Computed values

r²SCAN+rVV10 predicts that NiRb2O2 (I4/mmm) has a bulk elastic modulus of 32 GPa.
r²SCAN+U predicts that RbFeF4 (P-6m2) has a density ρ of 2.42 g/cc and an energy above the convex hull of competing phases of 81 meV/atom.
r²SCAN gives CsGaMo2O8 (P-3) a density ρ of 4.04 g/cc, an energy above the convex hull of competing phases of -13 meV/atom and an E_coh of 5.31 eV atom⁻¹.
r²SCAN+U gives TcWLi2O6 (R3) a magnetization M of 0.00 μ_B/atom.
r²SCAN predicts that RuLiO3 (R-3) has an E_form of -1.46 eV atom⁻¹.
r²SCAN gives Ni2Fe3La (P6/mmm) a volume per atom of 15.3 A^3/atom.
r²SCAN+rVV10 predicts that SnNaN (P63mc) has an E_form of -0.21 eV atom⁻¹.
r²SCAN predicts that Ni7Mn2Ca3 (R3m) has a volume per atom of 15.1 A^3/atom.
r²SCAN predicts that MnPbO3 (Fd-3m) has a volume per atom of 12.3 A^3/atom.
r²SCAN+rVV10 gives LaCBr (C2/m) a magnetization M of 0.00 μ_B/atom.
r²SCAN predicts that PtNi2Fe (P4/mmm) has a self-consistent anisotropy field Ba at the r2SCAN level of 3.1 T, a magnetic hardness parameter κ (self-consistent r2SCAN) of 1.13, a self-consistent r2SCAN energy-product limit of 307 kJ/m³ and a r2SCAN saturation magnetization μ_0M_s of 1.24 T.
r²SCAN gives OsCrO4 (P2/c) a density ρ of 8.31 g/cc and an E_coh of 5.49 eV atom⁻¹.
r²SCAN gives ScCo2NaO6 (Pmc21) a computed energy band gap of 0.00 eV.
r²SCAN predicts that LiCuSi (P63/mmc) has a density ρ of 4.25 g/cc, an energy above the convex hull of competing phases of 67 meV/atom, an E_coh of 3.53 eV atom⁻¹ and a DOS at EF of 0.24 per eV per atom.
r²SCAN predicts that TaTiBa2O6 (Fm-3m) has a density ρ of 7.48 g/cc, an energy above the convex hull of competing phases of -7 meV/atom, an E_coh of 6.70 eV atom⁻¹ and a DOS at EF of 0.25 per eV per atom.
r²SCAN+rVV10 gives WMo2S5 (Cm) a magnetization M of 0.00 μ_B/atom.
a fit to the RPA's screening (on r²SCAN's bands) gives rhombohedral AlBiO3 a screening wave vector of 1.42 Å⁻¹.
r²SCAN predicts that B2 MgLa (Pm-3m) has an E_form of -0.12 eV atom⁻¹. When it is measured, the formation enthalpy is -5.7 kcal/mol (298 K).
r²SCAN gives BeSiO3 (P4122) a volume per atom of 11.7 A^3/atom.
r²SCAN+rVV10 gives MgSrLiN2 (P3m1) a volume per atom of 13.7 A^3/atom.
PBE gives GaFeCa2O6 (P21/c) a magnetization M of 0.00 μ_B/atom.
r²SCAN+rVV10 predicts that Mn9Ba3Sb2As6 (I-4m2) has an E_form of -0.76 eV atom⁻¹.
r²SCAN+U predicts that NiK2F6 (Fm-3m) (species: F2) has a ΔE for F2 release of 2.40 eV per molecule and a first-stage gravimetric F2 release capacity of 15.1 %.
PBE gives spinel V2CdO4 a density ρ of 5.58 g/cc, an energy above the convex hull of competing phases of 131 meV/atom and an E_coh of 5.32 eV atom⁻¹. In the lab, it shows a density of 5500 kg/m³, or 5.5 g/cm³.